First-principles data

Q: What does PBEsol on r2SCAN+rVV10 geometries give for a wurtzite Al0.67Sc0.33N(0001) film sandwiched between two Mo(110) electrodes under short-circuit boundary conditions (8 cation planes thick, ordered alloy with zigzag chains of the rarer cation, bcc Mo strained to fit the film, single domain, with Y in place of all the outermost cations at its top interface, polarized toward the top interface) (remark: not checked against measurements; an interface reacted)?
A: The Δ(E_CBM − E_F) at the top interface relative to the stoichiometric termination is 0.23 eV.

Q: What does LDA on r2SCAN+rVV10 geometries give for a short-circuited SrRuO3/PbTiO3/SrRuO3 (001) capacitor with a tetragonal P4mm film and RuO2-terminated electrodes (N = 17 cation planes, PbO-ended film, epitaxially strained cubic perovskite SrRuO3 electrodes, abrupt interfaces, one polar domain, 100% Ca on the outermost cation sites at the top interface, P down (away from the top interface)) (remark: not checked against measurements; sensitive to spin; a band edge is near the Fermi level in r2SCAN+rVV10, so carriers may spill into the film; a band edge is near the Fermi level in r2SCAN+rVV10, so carriers may spill into the film in the reference capacitor)?
A: The Δ(E_CBM − E_F) at the top interface relative to the stoichiometric termination is 0.14 eV.

Q: What does r2SCAN+rVV10 give for a wurtzite Al0.67Sc0.33N(0001) film sandwiched between two Pt(111) electrodes under short-circuit boundary conditions (8 cation planes thick, ordered alloy with zigzag chains of the rarer cation, fcc Pt strained to fit the film, abrupt single-domain model, with Ga in place of all the outermost cations at its top interface, polarized toward the top interface) (remark: not checked against measurements)?
A: The Δ(E_CBM − E_F) at the top interface relative to the stoichiometric termination is 0.07 eV.

Q: What does TASK on r2SCAN+rVV10 geometries give for a wurtzite-phase AlN (0001) layer between two grounded Ti-terminated TiN (111) contacts (8 cation planes thick, rock-salt TiN strained to fit the film, abrupt single-domain model, with 1 N added for each outermost cation at its top interface, polarized away from the top interface) (remark: not checked against measurements; an electrode reconstructed; sensitive to spin in the reference capacitor)?
A: The Δ(E_CBM − E_F) at the top interface relative to the stoichiometric termination is 1.93 eV.

Q: What does LDA on r2SCAN+rVV10 geometries give for an orthorhombic (Pca2_1) Hf0.5Zr0.5O2(001) ferroelectric capacitor with O-terminated RuO2(100) electrodes at zero bias (8 cation planes thick, ordered alloy, rutile RuO2 strained to fit the film, abrupt single-domain model, polarization counted from cubic fluorite, with 1/2 N added for each outermost cation at its top interface, polarized toward the top interface) (remark: not checked against measurements; sensitive to spin; sensitive to spin in the reference capacitor; the reference film became distorted at an interface)?
A: The Δ(E_CBM − E_F) at the top interface relative to the stoichiometric termination is 1.12 eV.

Q: What does r2SCAN+rVV10 give for a short-circuited Mo(110)/Hf0.5Zr0.5O2(001)/Mo(110) capacitor with a polar Pca2_1 film (up-polarized monodomain film of 8 cation planes, chemically ordered, abrupt contacts, mismatch taken up by straining the bcc Mo, cubic fluorite as the zero of P, top contact with a complete Y layer replacing the outermost cations and 1/2 O missing per cation replaced) (remark: not checked against measurements)?
A: The Δ(E_CBM − E_F) at the top interface relative to the stoichiometric termination is -0.63 eV.

Task: estimate the PBEsol on r2SCAN+rVV10 geometries result for FE Hf0.5Zr0.5O2(111) (Pca2_1) between (111)-oriented platinum plates with no voltage across them (6 cation planes thick, ordered alloy, fcc Pt strained to fit the film, abrupt single-domain model, polarization counted from cubic fluorite, with 1/2 H added for each outermost cation at its top interface, polarized away from the top interface) (remark: not checked against measurements; an electrode reconstructed in the reference capacitor).
Answer: Δ(E_CBM − E_F) at the top interface relative to the stoichiometric termination -0.28 eV

Task: estimate the LDA on r2SCAN+rVV10 geometries result for a shorted capacitor of polar (Pca21) ZrO2 (111) between Ru(0001) electrodes (6 cation planes thick, hcp Ru strained to fit the film, abrupt single-domain model, polarization counted from cubic fluorite, with 1/2 O removed for each outermost cation at its top interface, polarized toward the top interface) (remark: not checked against measurements).
Answer: Δ(E_CBM − E_F) at the top interface relative to the stoichiometric termination -0.39 eV

Task: estimate the r2SCAN+rVV10 result for a short-circuited W(110)/HfO2(001)/W(110) capacitor with a polar Pca2_1 film (8 cation planes thick, bcc W strained to fit the film, abrupt single-domain model, polarization counted from cubic fluorite, with 1/2 N added for each outermost cation at its top interface, polarized toward the top interface) (remark: not checked against measurements).
Answer: Δ(E_CBM − E_F) at the top interface relative to the stoichiometric termination -0.39 eV